* zinc- and germanium-codoped wurtzite AlN, with 12.5% and 12.5% of cation sites occupied, respectively, stress-free, one quasi-random Al36Zn6Ge6N48 cell: HSE06 (remark: the same calculation in r2SCAN+rVV10 missed its lab check) basal-plane high-frequency permittivity ε$_∞$,11, 3 ∥ c 4.43, ε$_∞$ parallel to c 4.61
* wurtzite AlN with Zn on 4.17% of the cation sites and Zr on 4.17% of the cation sites, stress-free, one quasi-random Al44Zn2Zr2N48 cell: r2SCAN+rVV10 (remark: this method missed its lab check) basal-plane high-frequency permittivity ε$_∞$,11, 3 ∥ c 4.42, ε$_∞$ parallel to c 4.65
* wurtzite GaN with 18.8% Zn on the cation sublattice compensated by V_N on 6.25% of N sites, stress-free, one quasi-random Ga39Zn9N45 cell: r2SCAN (remark: the same calculation in r2SCAN+rVV10 missed its lab check) basal-plane high-frequency permittivity ε$_∞$,11, 3 ∥ c 5.82, ε$_∞$ parallel to c 6.01
* zinc- and zirconium-codoped wurtzite GaN, with 16.7% and 16.7% of cation sites occupied, respectively, stress-free, one quasi-random Ga32Zn8Zr8N48 cell: HSE06 (remark: the same calculation in r2SCAN+rVV10 missed its lab check) basal-plane high-frequency permittivity ε$_∞$,11, 3 ∥ c 5.62, ε$_∞$ parallel to c 5.76
* zinc- and zirconium-codoped wurtzite GaN, with 8.33% and 8.33% of cation sites occupied, respectively, stress-free, one quasi-random Ga40Zn4Zr4N48 cell: HSE06 (remark: the same calculation in r2SCAN+rVV10 missed its lab check) basal-plane high-frequency permittivity ε$_∞$,11, 3 ∥ c 5.36, ε$_∞$ parallel to c 5.55
* wurtzite GaN with Sc on 41.7% of the cation sites, (0001) film at -1% biaxial strain, one quasi-random Ga28Sc20N48 cell: r2SCAN (remark: the same calculation in r2SCAN+rVV10 missed its lab check) basal-plane high-frequency permittivity ε$_∞$,11, 3 ∥ c 5.77, ε$_∞$ parallel to c 5.96
* zinc- and tantalum-codoped wurtzite GaN, with 4.17% and 2.08% of cation sites occupied, respectively, stress-free, one quasi-random Ga45Zn2TaN48 cell: r2SCAN+rVV10 (remark: this method missed its lab check) basal-plane high-frequency permittivity ε$_∞$,11, 3 ∥ c 5.50, ε$_∞$ parallel to c 5.69
* titanium-doped wurtzite Al$_{0.67}$Sc$_{0.33}$N (12.5% of the cation sites) with 4.17% compensating cation vacancies, stress-free, one quasi-random Al24Sc16Ti6N48 cell: r2SCAN+rVV10 (remark: this method missed its lab check) basal-plane high-frequency permittivity ε$_∞$,11, 3 ∥ c 5.55, ε$_∞$ parallel to c 5.99
* wurtzite GaN with 16.7% Sb on the cation sublattice, stress-free, one quasi-random Ga40Sb8N48 cell: r2SCAN (remark: the same calculation in r2SCAN+rVV10 missed its lab check; the gap is narrow, which makes responses unsure) basal-plane high-frequency permittivity ε$_∞$,11, 3 ∥ c 8.07, ε$_∞$ parallel to c 8.97
* lithium- and phosphorus-codoped wurtzite AlN, with 8.33% and 8.33% of cation sites occupied, respectively, stress-free, one quasi-random Al40Li4P4N48 cell: HSE06 (remark: the same calculation in r2SCAN+rVV10 missed its lab check) basal-plane high-frequency permittivity ε$_∞$,11, 3 ∥ c 4.21, ε$_∞$ parallel to c 4.41
* wurtzite GaN with 16.7% Y on the cation sublattice, (0001) film at -1% biaxial strain, one quasi-random Ga40Y8N48 cell: r2SCAN+rVV10 (remark: this method missed its lab check) basal-plane high-frequency permittivity ε$_∞$,11, 3 ∥ c 5.71, ε$_∞$ parallel to c 5.86
* wurtzite GaN with 18.8% Be on the cation sublattice compensated by V_N on 6.25% of N sites, stress-free, one quasi-random Ga39Be9N45 cell: r2SCAN (remark: the same calculation in r2SCAN+rVV10 missed its lab check) basal-plane high-frequency permittivity ε$_∞$,11, 3 ∥ c 5.23, ε$_∞$ parallel to c 5.36
* beryllium- and titanium-codoped wurtzite GaN, with 4.17% and 4.17% of cation sites occupied, respectively, stress-free, one quasi-random Ga44Be2Ti2N48 cell: LDA (remark: the same calculation in r2SCAN+rVV10 missed its lab check) basal-plane high-frequency permittivity ε$_∞$,11, 3 ∥ c 5.79, ε$_∞$ parallel to c 6.00
* wurtzite GaN with 8.33% Y on the cation sublattice, (0001) film at +3% biaxial strain, one quasi-random Ga44Y4N48 cell: r2SCAN (remark: the same calculation in r2SCAN+rVV10 missed its lab check) basal-plane high-frequency permittivity ε$_∞$,11, 3 ∥ c 5.84, ε$_∞$ parallel to c 5.79
* wurtzite Al$_{0.75}$Sc$_{0.25}$N with oxygen substituted on 6.25% of anion sites and a compensating cation-vacancy concentration of 2.08% of cation sites, (0001) film at +3% biaxial strain, one quasi-random Al35Sc12N45O3 cell: LDA (remark: the same calculation in r2SCAN+rVV10 missed its lab check) basal-plane high-frequency permittivity ε$_∞$,11, 3 ∥ c 5.07, ε$_∞$ parallel to c 5.32
* zinc- and hafnium-codoped wurtzite AlN, with 12.5% and 12.5% of cation sites occupied, respectively, stress-free, one quasi-random Al36Zn6Hf6N48 cell: r2SCAN (remark: the same calculation in r2SCAN+rVV10 missed its lab check) basal-plane high-frequency permittivity ε$_∞$,11, 3 ∥ c 4.81, ε$_∞$ parallel to c 5.08